Relaxed structures from a DFT study of Ga on In's site next to interstitial O in In2O3 (Ia-3)

They can include metastable forms and reference structures, such as a clean host or a free molecule. Learned potentials proposed many of the starting structures, and made any amorphous part.

A periodic cell (GaIn63O97, charge +2), relaxed in HSE06:
161
Lattice="-10.1395 0 10.1395 -10.1395 0 -10.1395 0 -10.1395 -10.1395" pbc="T T T"
O -8.955 -9.022 -16.794
O -11.707 -8.941 -16.368
In -10.145 -7.6 -15.557
In -7.628 -9.805 -15.214
O -13.628 -8.935 -14.102
O -9.048 -8.575 -14.023
O -11.25 -6.584 -14.022
O -6.291 -9.023 -13.654
In -4.768 -10.134 -12.674
In -12.667 -7.588 -12.67
In -7.624 -7.608 -12.676
In -10.475 -5.051 -12.659
O -11.339 -9.012 -11.704
O -8.942 -6.17 -11.701
O -11.26 -3.458 -11.354
O -8.585 -8.941 -11.256
O -14.087 -8.574 -11.336
O -3.957 -8.568 -11.329
O -6.19 -6.646 -11.338
O -11.697 -6.241 -11.255
In -10.14 -7.599 -10.48
In -2.663 -9.851 -10.055
In -12.664 -9.798 -10.127
In -7.606 -5.418 -10.13
In -12.665 -4.721 -10.121
In -15.196 -7.603 -9.801
In -5.094 -7.597 -9.789
In -10.13 -2.512 -9.832
O -1.139 -8.602 -9.054
O -16.779 -8.939 -9.043
O -6.654 -8.943 -9.009
O -13.642 -6.26 -9.032
O -3.499 -6.273 -9.036
O -8.58 -3.864 -9.046
O -11.713 -1.197 -9.028
O -11.247 -8.578 -8.941
O -9.027 -6.631 -8.933
O -14.099 -3.498 -8.943
O -14.015 -9.022 -8.572
O -16.401 -6.19 -8.576
O -6.265 -6.182 -8.567
O -11.326 -3.943 -8.588
O -8.949 -1.12 -8.6
O -3.906 -9.006 -8.544
In -15.564 -10.133 -7.614
In -10.485 -10.133 -7.583
In -17.74 -7.605 -7.602
In -12.671 -7.586 -7.623
In -7.613 -7.591 -7.596
In -2.529 -7.59 -7.617
In -14.866 -5.065 -7.611
In -9.803 -5.067 -7.606
In -4.724 -5.069 -7.603
In -12.668 -2.54 -7.602
In -7.611 -2.549 -7.607
In -10.483 -0.004 -7.62
O -8.954 -9.02 -6.592
O -11.33 -6.186 -6.632
O -1.189 -6.183 -6.645
O -6.266 -3.96 -6.636
O -16.399 -3.949 -6.635
O -14.019 -1.111 -6.641
O -16.34 -8.582 -6.278
O -6.176 -8.56 -6.265
O -14.101 -6.632 -6.278
O -3.942 -6.623 -6.271
O -9.028 -3.512 -6.27
O -11.25 -1.561 -6.269
O -11.718 -8.927 -6.194
O -18.711 -6.26 -6.191
O -8.587 -6.282 -6.153
O -13.639 -3.869 -6.192
O -3.501 -3.866 -6.167
O -6.65 -1.195 -6.195
In -10.144 -7.624 -5.384
In -15.192 -2.535 -5.412
In -5.093 -2.538 -5.42
In -7.566 -9.775 -5.105
In -12.668 -5.403 -5.102
In -2.525 -5.396 -5.071
In -17.724 -4.737 -5.084
In -7.609 -4.722 -5.075
In -12.668 -0.342 -5.079
In -15.26 -7.579 -4.76
In -5.041 -7.6 -4.734
In -10.14 -2.538 -4.729
O -13.708 -8.91 -3.971
O -6.618 -6.261 -3.975
O -11.695 -3.896 -3.955
O -8.585 -1.2 -3.95
O -11.267 -6.669 -3.87
O -16.791 -6.263 -3.948
O -1.555 -3.783 -3.947
O -16.308 -3.519 -3.877
O -6.185 -3.497 -3.869
O -14.083 -1.569 -3.874
O -3.948 -1.546 -3.9
O -9 -8.658 -3.788
O -6.269 -9.032 -3.494
O -3.864 -6.166 -3.507
O -14.041 -6.141 -3.55
O -8.942 -3.971 -3.503
O -19.071 -3.941 -3.506
O -11.338 -1.127 -3.504
In -12.789 -7.536 -2.585
In -7.564 -7.549 -2.554
In -10.477 -5.093 -2.551
In -15.55 -5.08 -2.519
In -5.42 -5.067 -2.545
In -17.671 -2.609 -2.509
In -12.661 -2.554 -2.537
In -2.649 -2.6 -2.516
In -7.624 -2.533 -2.53
In -14.833 0 -2.536
In -9.811 0 -2.533
O -11.549 -9.233 -1.716
O -8.943 -6.212 -1.562
O -13.988 -3.98 -1.56
O -16.364 -1.116 -1.572
O -6.291 -1.114 -1.558
O -3.901 -3.987 -1.536
O -6.183 -6.63 -1.195
O -11.243 -3.57 -1.18
O -9.049 -1.566 -1.181
O -19.026 -1.544 -1.235
O -8.591 -8.986 -1.139
O -11.702 -6.382 -1.133
O -16.73 -3.893 -1.085
O -6.65 -3.877 -1.119
O -13.603 -1.208 -1.105
O -3.561 -1.21 -1.112
In -10.102 -7.584 -0.322
In -15.16 -2.541 -0.33
In -5.112 -2.548 -0.321
In -7.588 -5.404 0.014
In -12.66 -4.753 0.005
In -17.68 -0.381 0.046
In -7.629 -0.335 0.008
In -10.145 -2.542 0.355
O -8.572 -3.88 1.123
O -9.014 -6.64 1.197
O -14.072 -3.519 1.207
O -16.299 -1.587 1.207
O -6.2 -1.556 1.206
O -11.704 -1.199 1.178
O -11.328 -3.956 1.584
O -8.956 -1.116 1.593
In -9.787 -5.071 2.537
In -7.599 -2.536 2.531
In -5.43 -0.003 2.547
In -12.668 -2.55 2.561
O -14.038 -1.125 3.473
O -9.015 -3.498 3.872
O -11.288 -1.521 4.033
O -6.646 -1.203 3.978
In -12.805 -0.256 4.984
In -10.095 -2.57 5.403
O -8.592 -1.175 6.231
O -11.537 -0.891 6.848
Ga -9.09 -0.012 7.614
O -10.967 -0.296 7.99

A periodic cell (GaIn63O97, charge +1, net moment 1 μB), relaxed in HSE06:
161
Lattice="-10.1395 0 10.1395 -10.1395 0 -10.1395 0 -10.1395 -10.1395" pbc="T T T"
O -8.939 -9.026 -16.782
O -11.705 -8.943 -16.33
In -10.139 -7.602 -15.562
In -7.611 -9.806 -15.22
O -13.645 -8.946 -14.093
O -9.028 -8.572 -14.021
O -11.262 -6.64 -14.02
O -6.25 -9.041 -13.664
In -9.794 -10.137 -12.67
In -12.691 -7.602 -12.682
In -7.559 -7.601 -12.717
In -10.5 -5.025 -12.717
O -8.882 -6.102 -11.804
O -11.326 -9.016 -11.611
O -8.533 -8.922 -11.315
O -14.099 -8.592 -11.338
O -3.957 -8.576 -11.345
O -6.174 -6.632 -11.34
O -11.7 -6.235 -11.306
O -11.263 -3.492 -11.339
In -10.03 -7.486 -10.709
In -12.751 -9.868 -10.176
In -2.539 -9.797 -10.138
In -7.574 -5.396 -10.135
In -12.681 -4.729 -10.14
In -15.213 -7.592 -9.808
In -5.071 -7.604 -9.799
In -10.141 -2.536 -9.797
O -6.662 -8.951 -9.024
O -16.752 -8.945 -9.028
O -11.305 -8.161 -9.009
O -9.026 -6.63 -9.019
O -13.637 -6.282 -9.002
O -3.503 -6.255 -9.027
O -8.58 -3.881 -9.022
O -11.706 -1.197 -9.022
O -1.123 -8.575 -8.947
O -14.1 -3.497 -8.949
O -10.3 -8.972 -8.808
O -13.979 -9.037 -8.585
O -3.893 -9.021 -8.579
O -16.404 -6.18 -8.581
O -6.268 -6.2 -8.571
O -11.342 -3.967 -8.578
O -8.944 -1.119 -8.569
In -17.739 -7.602 -7.606
In -7.641 -7.639 -7.629
In -2.538 -7.604 -7.61
In -9.82 -5.098 -7.623
In -4.729 -5.069 -7.609
In -14.878 -5.044 -7.62
In -12.67 -2.532 -7.604
In -7.616 -2.548 -7.602
In -10.483 0.001 -7.607
In -12.821 -7.624 -7.458
O -8.999 -9.166 -6.595
O -11.37 -6.233 -6.634
O -1.197 -6.178 -6.646
O -16.402 -3.953 -6.632
O -6.273 -3.967 -6.636
O -14.01 -1.112 -6.64
O -11.66 -9.049 -6.328
O -16.31 -8.584 -6.275
O -6.219 -8.572 -6.274
O -3.96 -6.636 -6.269
O -9.039 -3.541 -6.263
O -11.247 -1.567 -6.256
O -14.157 -6.596 -6.226
O -18.709 -6.267 -6.184
O -8.605 -6.317 -6.223
O -13.634 -3.876 -6.187
O -3.502 -3.861 -6.194
O -6.64 -1.208 -6.185
In -10.159 -7.654 -5.427
In -15.202 -2.537 -5.411
In -5.077 -2.545 -5.408
In -7.599 -9.81 -5.054
In -2.543 -5.413 -5.082
In -17.74 -4.728 -5.071
In -7.622 -4.746 -5.081
In -12.669 -0.341 -5.074
In -12.672 -5.399 -5.049
In -15.217 -7.614 -4.709
In -5.084 -7.6 -4.74
In -10.133 -2.535 -4.724
O -13.617 -8.934 -3.985
O -16.756 -6.261 -3.969
O -6.653 -6.266 -3.968
O -1.576 -3.859 -3.977
O -9.032 -8.574 -3.872
O -11.252 -6.647 -3.888
O -11.695 -3.874 -3.944
O -16.319 -3.506 -3.872
O -6.195 -3.507 -3.877
O -14.085 -1.568 -3.878
O -3.955 -1.561 -3.879
O -8.576 -1.196 -3.939
O -6.266 -9.016 -3.509
O -14.005 -6.187 -3.496
O -3.887 -6.185 -3.512
O -8.945 -3.951 -3.497
O -19.079 -3.937 -3.512
O -11.335 -1.101 -3.487
In -14.884 -0.011 -2.562
In -9.798 -10.138 -2.527
In -12.667 -7.602 -2.53
In -7.613 -7.601 -2.536
In -15.54 -5.066 -2.538
In -10.477 -5.067 -2.524
In -5.422 -5.064 -2.542
In -17.739 -2.533 -2.531
In -12.671 -2.548 -2.541
In -7.606 -2.531 -2.524
In -2.545 -2.529 -2.534
In -4.723 -0.006 -2.535
O -11.335 -9.025 -1.563
O -8.944 -6.184 -1.562
O -14.008 -3.96 -1.565
O -3.881 -3.956 -1.564
O -16.403 -1.112 -1.565
O -6.274 -1.106 -1.559
O -6.184 -6.631 -1.204
O -11.25 -3.477 -1.173
O -19.163 -1.566 -1.19
O -8.572 -8.943 -1.109
O -11.698 -6.253 -1.115
O -16.767 -3.87 -1.116
O -6.643 -3.871 -1.114
O -9.027 -1.532 -1.141
O -13.661 -1.231 -1.129
O -3.51 -1.194 -1.113
In -10.139 -7.605 -0.338
In -15.224 -2.549 -0.343
In -5.084 -2.528 -0.343
In -7.614 -5.404 0.001
In -12.67 -4.716 0.004
In -17.746 -0.342 0.004
In -7.633 -0.334 0.021
In -10.158 -2.495 0.387
O -8.584 -3.866 1.118
O -9.026 -6.632 1.199
O -14.092 -3.488 1.193
O -16.327 -1.57 1.197
O -6.224 -1.561 1.195
O -11.677 -1.044 1.216
O -11.343 -3.904 1.582
O -9.017 -1.132 1.703
In -9.799 -5.062 2.535
In -12.686 -2.5 2.527
In -15.562 -0.014 2.532
In -5.421 -0.004 2.54
In -7.608 -2.544 2.554
Ga -10.354 -0.22 2.778
O -14.008 -1.109 3.512
O -9.024 -3.516 3.887
O -11.177 -1.549 3.86
O -6.621 -1.202 3.969
In -12.67 -0.344 5.063
In -10.117 -2.535 5.431
O -8.569 -1.193 6.202
O -11.336 -1.111 6.618

A periodic cell (GaIn63O97), relaxed in HSE06:
161
Lattice="-10.1395 0 10.1395 -10.1395 0 -10.1395 0 -10.1395 -10.1395" pbc="T T T"
O -8.947 -9.028 -16.785
O -11.709 -8.947 -16.33
In -10.14 -7.604 -15.563
In -7.608 -9.8 -15.218
O -13.644 -8.944 -14.098
O -9.016 -8.571 -14.035
O -11.256 -6.631 -14.031
O -6.245 -9.034 -13.662
In -14.864 -10.138 -12.678
In -9.785 -10.136 -12.679
In -12.672 -7.603 -12.68
In -7.571 -7.6 -12.704
In -10.487 -5.046 -12.699
O -8.906 -6.147 -11.762
O -11.312 -9.017 -11.705
O -8.515 -8.939 -11.322
O -14.089 -8.577 -11.334
O -3.961 -8.575 -11.342
O -6.172 -6.627 -11.338
O -11.695 -6.234 -11.303
O -11.259 -3.488 -11.342
In -10.057 -7.559 -10.604
In -12.692 -9.816 -10.143
In -2.544 -9.796 -10.14
In -7.584 -5.398 -10.133
In -12.678 -4.734 -10.147
In -15.217 -7.603 -9.799
In -5.082 -7.607 -9.793
In -10.142 -2.535 -9.796
O -11.501 -8.254 -9.112
O -6.666 -8.956 -9.021
O -16.784 -8.944 -9.027
O -9.022 -6.589 -8.994
O -13.664 -6.258 -9.016
O -3.506 -6.262 -9.029
O -8.576 -3.863 -9.023
O -14.1 -3.491 -8.951
O -11.709 -1.194 -9.024
O -10.277 -8.989 -8.86
O -1.127 -8.575 -8.948
O -14.041 -9.025 -8.564
O -3.895 -9.024 -8.578
O -16.415 -6.18 -8.576
O -6.274 -6.208 -8.565
O -11.342 -3.961 -8.58
O -8.949 -1.117 -8.567
In -7.68 -7.662 -7.632
In -17.748 -7.604 -7.608
In -2.542 -7.605 -7.609
In -14.877 -5.052 -7.619
In -9.815 -5.09 -7.617
In -4.733 -5.073 -7.611
In -12.674 -2.534 -7.607
In -7.612 -2.544 -7.602
In -10.488 -0.001 -7.607
In -12.765 -7.608 -7.516
O -8.97 -9.171 -6.567
O -11.356 -6.203 -6.621
O -1.197 -6.186 -6.649
O -16.401 -3.959 -6.628
O -6.268 -3.964 -6.633
O -14.009 -1.112 -6.637
O -11.654 -9.017 -6.317
O -16.325 -8.577 -6.268
O -6.21 -8.574 -6.273
O -3.957 -6.633 -6.269
O -9.032 -3.535 -6.262
O -11.248 -1.572 -6.262
O -14.132 -6.609 -6.241
O -18.711 -6.268 -6.185
O -8.599 -6.315 -6.207
O -13.637 -3.875 -6.186
O -3.495 -3.863 -6.195
O -6.637 -1.204 -6.184
In -10.155 -7.658 -5.429
In -15.199 -2.539 -5.406
In -5.068 -2.542 -5.408
In -12.669 -5.405 -5.056
In -2.536 -5.41 -5.081
In -17.742 -4.731 -5.066
In -7.616 -4.749 -5.08
In -12.67 -0.345 -5.07
In -7.593 -9.814 -5.048
In -15.211 -7.611 -4.72
In -5.079 -7.605 -4.739
In -10.135 -2.541 -4.725
O -13.615 -8.938 -3.983
O -16.759 -6.262 -3.964
O -6.646 -6.267 -3.962
O -1.563 -3.857 -3.979
O -9.032 -8.572 -3.859
O -11.252 -6.652 -3.882
O -11.7 -3.878 -3.942
O -16.317 -3.508 -3.869
O -6.191 -3.508 -3.877
O -14.085 -1.567 -3.87
O -3.945 -1.559 -3.883
O -8.57 -1.199 -3.946
O -6.26 -9.019 -3.5
O -14.008 -6.186 -3.497
O -3.881 -6.185 -3.513
O -8.943 -3.956 -3.499
O -19.078 -3.943 -3.505
O -11.327 -1.116 -3.503
In -9.796 -10.138 -2.53
In -12.671 -7.605 -2.533
In -7.611 -7.603 -2.533
In -15.54 -5.065 -2.532
In -10.481 -5.071 -2.527
In -5.416 -5.069 -2.539
In -17.737 -2.536 -2.526
In -12.664 -2.535 -2.529
In -7.605 -2.534 -2.524
In -2.537 -2.529 -2.543
In -4.723 -0.008 -2.54
O -11.338 -9.029 -1.563
O -8.947 -6.185 -1.562
O -14.007 -3.951 -1.564
O -3.879 -3.951 -1.57
O -16.398 -1.11 -1.561
O -6.271 -1.112 -1.56
O -6.188 -6.634 -1.199
O -11.249 -3.489 -1.176
O -19.163 -1.565 -1.189
O -9.03 -1.551 -1.154
O -8.577 -8.944 -1.108
O -11.704 -6.259 -1.114
O -16.764 -3.869 -1.11
O -6.639 -3.876 -1.114
O -13.641 -1.201 -1.115
O -3.505 -1.193 -1.119
In -10.143 -7.606 -0.341
In -15.208 -2.533 -0.34
In -5.081 -2.526 -0.345
In -7.615 -5.407 0.002
In -12.671 -4.719 0.007
In -17.749 -0.344 0.005
In -7.651 -0.34 0.028
In -10.166 -2.495 0.388
O -8.583 -3.872 1.118
O -9.034 -6.636 1.196
O -14.097 -3.497 1.196
O -16.328 -1.568 1.199
O -6.215 -1.562 1.196
O -11.705 -1.121 1.187
O -11.343 -3.931 1.582
O -8.991 -1.147 1.687
In -9.799 -5.067 2.533
In -12.674 -2.499 2.527
In -15.564 -0.007 2.536
In -5.425 -0.004 2.544
In -7.606 -2.547 2.554
Ga -10.345 -0.143 2.683
O -14.006 -1.113 3.517
O -11.149 -1.505 3.828
O -9.023 -3.522 3.889
O -6.616 -1.21 3.974
In -12.651 -0.331 5.041
In -10.118 -2.523 5.412
O -8.562 -1.199 6.208
O -11.331 -1.107 6.609

A periodic cell (GaIn63O97, charge +2), relaxed in DD-r2SCAN (23.2% exact exchange):
161
Lattice="-10.079 0 10.079 -10.079 0 -10.079 0 -10.079 -10.079" pbc="T T T"
O -8.899 -8.969 -16.695
O -11.637 -8.886 -16.267
In -10.085 -7.555 -15.464
In -7.582 -9.746 -15.124
O -13.548 -8.88 -14.02
O -8.996 -8.523 -13.937
O -11.18 -6.546 -13.936
O -6.254 -8.971 -13.574
In -4.739 -10.072 -12.6
In -7.578 -7.562 -12.601
In -12.592 -7.543 -12.595
In -10.412 -5.021 -12.585
O -11.273 -8.96 -11.635
O -8.885 -6.129 -11.631
O -14.005 -8.523 -11.271
O -3.934 -8.517 -11.261
O -6.149 -6.608 -11.272
O -11.19 -3.435 -11.294
O -8.533 -8.885 -11.186
O -11.626 -6.205 -11.186
In -10.079 -7.553 -10.417
In -12.588 -9.74 -10.068
In -7.559 -5.386 -10.068
In -12.589 -4.691 -10.063
In -2.645 -9.79 -9.997
In -10.068 -2.496 -9.776
In -15.105 -7.556 -9.744
In -5.064 -7.552 -9.729
O -16.679 -8.882 -8.993
O -6.615 -8.888 -8.957
O -1.132 -8.551 -8.997
O -13.56 -6.222 -8.983
O -3.478 -6.238 -8.984
O -8.528 -3.838 -8.995
O -11.642 -1.192 -8.98
O -11.176 -8.526 -8.886
O -8.976 -6.592 -8.878
O -14.016 -3.474 -8.889
O -13.929 -8.97 -8.52
O -3.881 -8.955 -8.492
O -16.305 -6.149 -8.526
O -6.231 -6.143 -8.514
O -11.259 -3.921 -8.539
O -8.893 -1.109 -8.548
In -15.47 -10.072 -7.569
In -17.634 -7.558 -7.558
In -12.594 -7.539 -7.579
In -2.514 -7.546 -7.571
In -14.778 -5.034 -7.568
In -9.744 -5.037 -7.561
In -4.696 -5.039 -7.558
In -12.591 -2.524 -7.558
In -7.566 -2.533 -7.562
In -10.419 -0.003 -7.575
In -10.422 -10.073 -7.537
In -7.568 -7.547 -7.549
O -8.899 -8.971 -6.552
O -11.263 -6.147 -6.593
O -1.185 -6.143 -6.606
O -16.303 -3.929 -6.597
O -6.231 -3.939 -6.598
O -13.932 -1.102 -6.602
O -11.649 -8.869 -6.154
O -16.239 -8.53 -6.243
O -6.139 -8.511 -6.227
O -14.019 -6.593 -6.244
O -3.921 -6.584 -6.234
O -18.599 -6.224 -6.152
O -13.556 -3.844 -6.155
O -8.976 -3.49 -6.235
O -11.179 -1.552 -6.235
O -6.61 -1.189 -6.156
O -8.536 -6.248 -6.112
O -3.48 -3.841 -6.127
In -15.101 -2.521 -5.38
In -5.062 -2.523 -5.388
In -10.084 -7.58 -5.348
In -7.524 -9.72 -5.072
In -12.592 -5.37 -5.072
In -17.62 -4.709 -5.054
In -2.51 -5.362 -5.041
In -7.563 -4.695 -5.045
In -12.592 -0.339 -5.048
In -5.012 -7.555 -4.706
In -15.169 -7.532 -4.732
In -10.079 -2.523 -4.702
O -6.58 -6.227 -3.953
O -13.624 -8.854 -3.948
O -16.693 -6.227 -3.926
O -11.625 -3.869 -3.935
O -1.546 -3.759 -3.93
O -16.207 -3.498 -3.853
O -3.924 -1.535 -3.877
O -8.532 -1.195 -3.93
O -8.96 -8.613 -3.759
O -11.198 -6.628 -3.844
O -6.144 -3.475 -3.844
O -14.002 -1.56 -3.849
O -6.238 -8.982 -3.472
O -13.957 -6.101 -3.531
O -3.839 -6.126 -3.486
O -8.886 -3.95 -3.481
O -18.955 -3.92 -3.486
O -11.272 -1.116 -3.484
In -12.713 -7.489 -2.568
In -7.523 -7.508 -2.539
In -10.414 -5.062 -2.535
In -15.457 -5.049 -2.504
In -5.388 -5.038 -2.529
In -17.565 -2.595 -2.495
In -2.629 -2.583 -2.506
In -12.585 -2.538 -2.522
In -7.578 -2.518 -2.516
In -14.745 0 -2.521
In -9.752 0.001 -2.519
O -11.468 -9.163 -1.71
O -8.889 -6.174 -1.554
O -13.902 -3.959 -1.551
O -16.27 -1.107 -1.563
O -3.876 -3.964 -1.529
O -6.252 -1.105 -1.549
O -6.145 -6.593 -1.191
O -11.172 -3.546 -1.176
O -8.996 -1.556 -1.177
O -18.917 -1.537 -1.23
O -8.543 -8.936 -1.13
O -11.633 -6.345 -1.122
O -16.63 -3.868 -1.075
O -6.611 -3.852 -1.11
O -13.522 -1.202 -1.096
O -3.531 -1.202 -1.11
In -10.042 -7.544 -0.324
In -15.07 -2.526 -0.328
In -5.079 -2.531 -0.322
In -7.545 -5.372 0.012
In -12.583 -4.726 0.005
In -17.574 -0.378 0.045
In -7.583 -0.333 0.008
In -10.085 -2.525 0.351
O -8.521 -3.855 1.112
O -8.965 -6.602 1.19
O -13.99 -3.498 1.202
O -16.199 -1.577 1.201
O -6.159 -1.547 1.199
O -11.635 -1.193 1.167
O -11.262 -3.934 1.574
O -8.9 -1.107 1.584
In -9.729 -5.041 2.521
In -12.591 -2.534 2.546
In -7.553 -2.522 2.515
In -5.398 -0.004 2.533
O -13.953 -1.116 3.45
O -8.966 -3.475 3.847
O -11.219 -1.51 4.005
O -6.608 -1.2 3.958
In -12.727 -0.253 4.954
In -10.034 -2.55 5.372
O -8.541 -1.17 6.195
O -11.455 -0.879 6.796
Ga -9.044 -0.017 7.573
O -10.907 -0.303 7.958

A periodic cell (GaIn63O97, charge +1, net moment 1 μB), relaxed in DD-r2SCAN (23.2% exact exchange):
161
Lattice="-10.079 0 10.079 -10.079 0 -10.079 0 -10.079 -10.079" pbc="T T T"
In -10.419 -10.077 -17.638
O -8.883 -8.973 -16.68
O -11.635 -8.886 -16.227
In -10.078 -7.555 -15.467
In -7.565 -9.747 -15.127
O -13.563 -8.889 -14.009
O -8.976 -8.519 -13.932
O -11.19 -6.6 -13.932
O -6.213 -8.989 -13.581
In -9.735 -10.076 -12.593
In -12.613 -7.556 -12.604
In -7.513 -7.555 -12.638
In -10.435 -4.996 -12.638
O -8.827 -6.064 -11.729
O -11.258 -8.965 -11.543
O -14.015 -8.539 -11.269
O -3.936 -8.524 -11.278
O -6.134 -6.592 -11.271
O -11.192 -3.471 -11.272
O -8.48 -8.867 -11.241
O -11.63 -6.199 -11.233
In -9.972 -7.444 -10.64
In -12.67 -9.803 -10.109
In -2.523 -9.739 -10.076
In -7.53 -5.364 -10.072
In -12.605 -4.702 -10.077
In -5.041 -7.559 -9.738
In -15.122 -7.547 -9.748
In -10.08 -2.521 -9.736
O -16.654 -8.889 -8.975
O -6.621 -8.895 -8.971
O -11.255 -8.114 -8.959
O -8.979 -6.594 -8.958
O -3.483 -6.219 -8.974
O -8.53 -3.857 -8.969
O -11.636 -1.191 -8.969
O -1.113 -8.522 -8.889
O -13.554 -6.247 -8.949
O -14.018 -3.475 -8.892
O -10.243 -8.916 -8.763
O -13.898 -8.986 -8.531
O -3.867 -8.97 -8.526
O -6.235 -6.161 -8.515
O -16.307 -6.139 -8.528
O -11.276 -3.945 -8.523
O -8.889 -1.11 -8.515
In -17.633 -7.555 -7.558
In -7.597 -7.595 -7.58
In -2.523 -7.558 -7.562
In -9.763 -5.069 -7.575
In -14.789 -5.013 -7.572
In -4.702 -5.038 -7.561
In -12.594 -2.516 -7.557
In -7.571 -2.533 -7.554
In -12.746 -7.579 -7.413
O -8.943 -9.112 -6.56
O -11.305 -6.195 -6.593
O -1.192 -6.137 -6.604
O -16.306 -3.931 -6.59
O -6.237 -3.946 -6.594
O -13.924 -1.102 -6.598
O -11.586 -8.998 -6.297
O -16.209 -8.531 -6.237
O -6.179 -8.52 -6.235
O -14.075 -6.554 -6.188
O -3.938 -6.596 -6.232
O -8.554 -6.28 -6.179
O -3.48 -3.836 -6.151
O -8.989 -3.519 -6.226
O -11.177 -1.557 -6.22
O -18.597 -6.231 -6.143
O -13.551 -3.849 -6.145
O -6.601 -1.202 -6.144
In -10.099 -7.61 -5.394
In -15.111 -2.521 -5.376
In -5.047 -2.529 -5.373
In -7.553 -9.752 -5.022
In -12.596 -5.365 -5.018
In -2.527 -5.379 -5.049
In -17.633 -4.7 -5.038
In -7.577 -4.719 -5.048
In -12.593 -0.337 -5.041
In -15.126 -7.567 -4.68
In -5.053 -7.555 -4.71
In -10.072 -2.519 -4.695
O -13.531 -8.877 -3.966
O -1.566 -3.834 -3.954
O -11.182 -6.607 -3.862
O -16.656 -6.224 -3.945
O -6.613 -6.231 -3.944
O -11.625 -3.849 -3.921
O -3.933 -1.551 -3.853
O -8.524 -1.19 -3.917
O -8.981 -8.524 -3.847
O -16.218 -3.483 -3.844
O -6.156 -3.485 -3.85
O -14.004 -1.558 -3.85
O -6.23 -8.965 -3.485
O -13.919 -6.147 -3.471
O -3.86 -6.145 -3.488
O -18.962 -3.917 -3.488
O -8.889 -3.929 -3.474
O -11.269 -1.091 -3.465
In -12.591 -7.556 -2.513
In -7.567 -7.556 -2.519
In -15.447 -5.034 -2.52
In -10.414 -5.037 -2.508
In -5.388 -5.034 -2.525
In -17.632 -2.517 -2.513
In -12.594 -2.531 -2.523
In -7.561 -2.515 -2.507
In -2.529 -2.514 -2.517
In -14.793 -0.01 -2.542
In -4.695 -0.006 -2.518
O -11.269 -8.973 -1.552
O -8.888 -6.145 -1.552
O -13.922 -3.938 -1.553
O -3.855 -3.935 -1.554
O -16.306 -1.102 -1.552
O -6.238 -1.095 -1.548
O -6.144 -6.591 -1.197
O -11.179 -3.455 -1.166
O -19.051 -1.557 -1.183
O -8.52 -8.887 -1.099
O -11.628 -6.217 -1.103
O -16.667 -3.845 -1.104
O -6.602 -3.845 -1.102
O -8.976 -1.524 -1.136
O -13.575 -1.224 -1.113
O -3.488 -1.189 -1.102
In -10.078 -7.559 -0.334
In -15.132 -2.532 -0.338
In -5.053 -2.512 -0.338
In -7.568 -5.37 0.002
In -12.593 -4.688 0.007
In -17.64 -0.34 0.006
In -7.588 -0.331 0.024
In -10.097 -2.478 0.386
O -8.532 -3.838 1.11
O -8.975 -6.591 1.195
O -14.008 -3.465 1.192
O -16.228 -1.562 1.195
O -6.182 -1.552 1.192
O -11.6 -1.032 1.216
O -11.276 -3.881 1.575
O -8.958 -1.118 1.692
In -9.74 -5.03 2.522
In -12.608 -2.485 2.517
In -7.562 -2.528 2.54
In -15.469 -0.014 2.519
In -5.388 -0.003 2.527
Ga -10.291 -0.219 2.76
O -13.923 -1.099 3.493
O -11.106 -1.541 3.838
O -8.972 -3.494 3.863
O -6.582 -1.196 3.949
In -12.591 -0.342 5.033
In -10.056 -2.521 5.4
O -8.516 -1.188 6.164
O -11.269 -1.101 6.581
In -9.739 0.001 7.569
